Simulation summary

Q: What does PBEsol give for a neutral tellurium monovacancy in TeSe5 in C2, no. 5 (36-atom host supercell) (remark: doubtful)?
A: The net spin moment of the cell is 0.289 μB and the largest spin moment on one atom is 0.048 μB.

Q: What does TASK give for Bi substituting for Te (next to 2 Cd and 2 Mg) in Mg3CdTe4 in P-4m2 (1 in 16) (remark: doubtful)?
A: The net spin moment of the cell is 0.341 μB and the largest spin moment on one atom is 0.118 μB.

Task: estimate the r2SCAN+D3(BJ)-ATM result for selenium on the nitrogen site in AgCNS in Pnnm, no. 58 (12.5% Se-doped).
Answer: net spin moment of the cell 1 μB and largest spin moment on one atom 0.373 μB

Task: estimate the r2SCAN-L result for Al substituting for Si in HfSn2SiO8 in I-4m2 (1 in 4).
Answer: net spin moment of the cell 1 μB and largest spin moment on one atom 0.139 μB

Task: estimate the PBEsol+SOC result for manganese on the antimony site in tetradymite-type Sb2SeTe2 in R-3m, no. 166 (1/14 substitution).
Answer: net spin moment of the cell 4.042 μB, largest spin moment on one atom 3.829 μB and largest orbital moment on one atom, in size 0.043 μB

Task: estimate the r2SCAN+D3(BJ)-ATM result for a neutral aluminum monovacancy (site 1 of 2) in Al2GaIn5As8 in Pm, no. 6 (32-atom host supercell) (remark: doubtful: the moment doesn't fit the electron count, so bands are partly filled on this k-mesh).
Answer: net spin moment of the cell 0.857 μB and largest spin moment on one atom 0.220 μB

Q: What does r2SCAN give for a neutral oxygen monovacancy in Eu3B2O6 in R-3c, no. 167 (44-atom host supercell)?
A: The net spin moment of the cell is 84 μB and the largest spin moment on one atom is 6.580 μB.

Task: estimate the PBEsol result for bismuth on the silicon site in tetragonal SiS2 (1/16 substitution).
Answer: net spin moment of the cell 1 μB and largest spin moment on one atom 0.122 μB

Q: What does r2SCAN+D3(BJ)-ATM give for Zn substituting for Si (6-fold site) in BaSi4O9 in P-6c2 (1 in 8)?
A: The net spin moment of the cell is 2 μB and the largest spin moment on one atom is 0.253 μB.

Task: estimate the WC result for Ca substituting for Nb in Nb2O5 in C2/m (1 in 8).
Answer: net spin moment of the cell 1 μB and largest spin moment on one atom 0.537 μB

Q: What does r2SCAN give for yttrium on the strontium site in SrRaBr4 in R-3m, no. 166 (1/4 substitution)?
A: The net spin moment of the cell is 0.995 μB and the largest spin moment on one atom is 0.652 μB.

Task: estimate the LDA result for a neutral Bi-on-Na antisite in NaBiTi2O6 in R3 (40-atom cell) (remark: doubtful).
Answer: net spin moment of the cell 0.000 μB

Q: What does mBJ give for a neutral fluorine self-interstitial in BiHgNaF6 in P3, no. 143 (27-atom host supercell)?
A: The net spin moment of the cell is 1 μB and the largest spin moment on one atom is 0.797 μB.

Q: What does HISS give for the neutral fluorine interstitial in Zn2Hg2Se3Te in P-4m2, no. 115 (32-atom host supercell) (remark: doubtful)?
A: The net spin moment of the cell is 1 μB.

Task: estimate the PBEsol result for N substituting for O in VOF in Pnma (1 in 8).
Answer: net spin moment of the cell 15 μB and largest spin moment on one atom 1.643 μB

Q: What does r2SCAN0 give for ruthenium on the indium site (site 2 of 3) in AlIn2P3 in C2, no. 5 (1/16 substitution)?
A: The net spin moment of the cell is 1 μB and the largest spin moment on one atom is 0.567 μB.

Task: estimate the r2SCAN result for selenium on the niobium site in ferroelectric NbLiO3 (1/8 substitution).
Answer: net spin moment of the cell 1 μB and largest spin moment on one atom 0.143 μB

Q: What does WC give for tantalum on the tin site in chalcopyrite SnZnAs2 in I-42d, no. 122 (1/8 substitution)?
A: The net spin moment of the cell is 0.926 μB and the largest spin moment on one atom is 0.594 μB.

Task: estimate the r2SCAN result for antimony on the oxygen site in sinoite (Si2N2O) (8.33% Sb-doped).
Answer: net spin moment of the cell 1 μB and largest spin moment on one atom 0.301 μB

Task: estimate the rVV10 result for scandium on the titanium site in SnTiZrS6 in P3m1, no. 156 (1/4 substitution) (remark: doubtful: the moment doesn't fit the electron count, so bands are partly filled on this k-mesh).
Answer: net spin moment of the cell 0.831 μB and largest spin moment on one atom 0.082 μB

Task: estimate the LDA result for a neutral lead monovacancy in a sheet of PbIn2F4 (28-atom host supercell).
Answer: net spin moment of the cell 0.000 μB and largest spin moment on one atom 0.000 μB

Task: estimate the r2SCAN+rVV10 result for nickel on the copper site (9-fold site) in Cu3KSe2 in C2/m, no. 12 (1/18 substitution).
Answer: net spin moment of the cell 1 μB and largest spin moment on one atom 0.729 μB

Q: What does AK13 give for iridium on the zinc site in hexagonal TiZnO3 (1/14 substitution)?
A: The net spin moment of the cell is 0.999 μB and the largest spin moment on one atom is 0.177 μB.

Task: estimate the r2SCAN result for Ge substituting for Al in ScAlO3 perovskite in Pnma (25% Ge).
Answer: net spin moment of the cell 1 μB and largest spin moment on one atom 0.286 μB

Q: What does PBEsol give for vanadium on the zirconium site in a sheet of ZrS2 (6.25% V-doped)?
A: The net spin moment of the cell is 1 μB and the largest spin moment on one atom is 0.859 μB.

Task: estimate the r2SCAN result for vanadium on the antimony site in chalcostibite CuSbS2 (1/8 substitution).
Answer: net spin moment of the cell 2 μB and largest spin moment on one atom 1.952 μB

Task: estimate the r2SCAN result for nickel on the indium site in chalcopyrite InCuS2 in I-42d, no. 122 (1/10 substitution).
Answer: net spin moment of the cell 2.977 μB and largest spin moment on one atom 1.346 μB

Q: What does MS0 give for gold on the germanium site (4-fold site) in titanite-type CaGe2O5 in C2/c, no. 15 (1/8 substitution)?
A: The net spin moment of the cell is 1 μB and the largest spin moment on one atom is 0.269 μB.

Task: estimate the AM05 result for tellurium on the bromine site in HgBa2O2Br2 in C2/m, no. 12 (1/8 substitution).
Answer: net spin moment of the cell 0.998 μB and largest spin moment on one atom 0.350 μB

Q: What does optB88-vdW give for a neutral antimony monovacancy (site 5 of 5) in Ga5InAsSb5 in P3m1, no. 156 (36-atom host supercell) (remark: doubtful: the moment doesn't fit the electron count, so bands are partly filled on this k-mesh)?
A: The net spin moment of the cell is 0.549 μB and the largest spin moment on one atom is 0.035 μB.

Q: What does r2SCAN+D3(BJ)-ATM give for nitrogen on the oxygen site in BiCaO2I in Cmcm, no. 63 (1/12 substitution)?
A: The net spin moment of the cell is 1 μB and the largest spin moment on one atom is 0.681 μB.

Task: estimate the optPBE-vdW result for ruthenium on the calcium site in tetragonal WCaO4 (1/8 substitution).
Answer: net spin moment of the cell 4.001 μB and largest spin moment on one atom 3.271 μB